Calculations on the (111) surface of VRu3 in Pm-3m (6.5 Å film) with r2SCAN yield a computed band gap of 0.00 eV.
With HISS, we obtain for Au substituting for Pt (6-fold site) in UPt5 in F-43m (20% Au) a density of states within about 0.4 eV of the Fermi level of 0.318 states/eV per atom, a spin polarisation near the Fermi level of 0.48 %, a net spin moment of the cell of 2.018 μB and a largest spin moment on one atom of 1.973 μB.
With EAM (force field), we obtain for orthorhombic Ta3WMo2 in No. 65 a shear modulus (Hill average) of 95.80 GPa, a Young's modulus (Hill average) of 252.7 GPa, a Poisson's ratio (Hill average) of 0.319, a longitudinal speed of sound in a polycrystal of 4.869 km/s, a transverse speed of sound in a polycrystal of 2.510 km/s and an elastic Debye temperature of 327.2 K.
Calculations on rhenium at the manganese position (next to 4 Mn and 4 Si) in Heusler-type Mn3Si (substitution level 1/24) with PBEsol (remark: doubtful) yield a lattice constant a of 5.593 Å, a mean distance from the doped site to its 8 nearest neighbours of 2.481 Å and a change in volume per atom of 1.575 %.
Calculations on a (100)-oriented tetragonal Ba4SbBiO surface in No. 107 (t_film = 7.8 Å) with r2SCAN yield a mean distance to the nearest neighbour of 2.959 Å, a distance between the film's outermost nuclei of 5.924 Å and a shortest distance between two atoms of 2.569 Å.
Calculations on triclinic K4In4As3P in No. 1 with HSE06 yield a volume of 30.8 Å³/atom.
With rVV10, we obtain for a neutral vanadium vacancy (7-fold site) in orthorhombic V3O7 in No. 59 (40-atom supercell, V-rich conditions) a formation energy of 9.26 eV.
With HSE06, we obtain for gold at the aluminum position in tetragonal NiAl2O4 in No. 141 (substitution level 1/8) a net spin moment of the cell of 8 μB and a largest spin moment on one atom of 1.754 μB.
Calculations on monoclinic Cd2Hg2ZnSe3S2 in No. 8 with PBEsol+D3 (remark: doubtful: it includes the strain energy of another functional's geometry) yield a formation energy of -0.46 eV/atom.
With PBEsol, we obtain for triclinic Pt6Al7InSi in No. 1 a longitudinal speed of sound in a polycrystal of 5.052 km/s, a transverse speed of sound in a polycrystal of 2.680 km/s and an elastic Debye temperature of 352.4 K.
With HSE06, we obtain for Se substituting for Te in La2NTe in Cccm (1 in 8) (remark: doubtful: it includes the strain energy of another functional's geometry) a substitution energy of -0.23 eV.
Calculations on rhombohedral LaYS2 in No. 166 with HSE06 yield a computed band gap of 0.00 eV.
Experimentally, PtSi (Pnma) has a work function of 5.4 eV (approximate mid-value of reported values). With r²SCAN+SOC, we obtain for a (100)-oriented tetragonal PtSi surface in No. 140 (t_film = 8.2 Å) a work function of 4.62 eV.
With BEEF-vdW, we obtain for cadmium at the zinc position in monoclinic MgZn2S3 in No. 8 (substitution level 1/10) (remark: doubtful: it includes the strain energy of another functional's geometry) a substitution energy of 0.44 eV.
With HSE06, we obtain for rhombohedral Rb5CuSb2 in No. 166 a volume of 40.7 Å³/atom.
Calculations on a (11-20)-oriented hexagonal YSeF surface in No. 194 (t_film = 9.9 Å) with PBEsol yield an electron affinity of 4.15 eV.
With PBEsol, we obtain for a (001)-oriented orthorhombic VIr2Al8 surface in No. 71 (t_film = 16.6 Å) a density of states within about 0.2 eV of the Fermi level of 0.380 states/eV per atom.
With PBEsol, we obtain for tetragonal LaNi4Ge2 in No. 140 a formation energy of -0.53 eV/atom.
Calculations on RhNiP in P4/nmm with PBEsol yield a volume of 11.7 Å³/atom.
With HSE06, we obtain for bismuth at the cadmium position in tetragonal MgCdSi2P4 in No. 82 (substitution level 1/4) a computed gap between filled and empty levels of 0.000 eV.
With PBEsol, we obtain for gallium at the aluminum position (5-fold site) in orthorhombic Ba2In5Al3 in No. 21 (substitution level 1/9) a density of states within about 0.4 eV of the Fermi level of 0.296 states/eV per atom.
With rVV10, we obtain for monoclinic Ti4MoWSe2Te10 in No. 8 a volume of 26.8 Å³/atom.
With PBEsol, we obtain for TiMnGaC in P-6m2 a density of states within about 0.4 eV of the Fermi level of 0.602 states/eV per atom, a spin polarisation near the Fermi level of -19.54 % and a largest spin moment on one atom of 1.024 μB.
Calculations on monoclinic Na2AgBi3ZrS8 in No. 12 with HSE06 yield a volume of 24.3 Å³/atom.
With PBEsol, we obtain for SrCaTi2F12 in R-3m a mean electronic relative permittivity of 2.707, a long-wavelength refractive index (mean over directions) of 1.645 and a birefringence (extraordinary less ordinary index) of 0.038.
With r²SCAN+D3(BJ), we obtain for Al substituting for In in InGa5S6 in P3m1 (1 in 4) a lattice constant a of 3.620 Å, a lattice constant c of 23.44 Å, a mean distance from the doped site to its 4 nearest neighbours of 2.336 Å and a change in volume per atom of -0.804 %.
With PBEsol, we obtain for the (010) surface of Hf6CoPd2 in Amm2 (6.9 Å film) a surface energy of 1.69 J/m2.
Calculations on Y4N2STe2 in C2/m with LDA (remark: doubtful: it includes the strain energy of another functional's geometry) yield a formation energy of -2.02 eV/atom.
With PBEsol, we obtain for a (110)-oriented tetragonal LaPd2GeSb surface in No. 129 (t_film = 8.9 Å) a surface energy of 1.17 J/m2.
With PBEsol, we obtain for a (11-20)-oriented rhombohedral Sc2SiSe surface in No. 166 (t_film = 3.8 Å) an electron affinity of 4.04 eV.
Calculations on antimony at the sulfur position (site 6 of 8) in monoclinic Mo2VReS8 in No. 8 (substitution level 1/16) with vdW-DF-cx (remark: doubtful: it includes the strain energy of another functional's geometry) yield a substitution energy of 0.89 eV.
With HSE06, we obtain for rhombohedral Zn3Al3Ga2 in No. 166 (remark: doubtful: it relaxed to a cell whose proportions differ from the given one's by over 8%) a formation energy of 0.04 eV/atom.